Calculated properties

the Cu-Ga compound Cu₃Ga [Pm3̄m] was studied in GGA-PBEsol, where its mean atomic volume equals 12.0 Å3/atom. the Pt-Zn-Al compound Pt₅Zn₂Al [Pbam] was studied in PET-OMat-S (machine-learned potential), where its mean atomic volume equals 14.9 Å3/atom.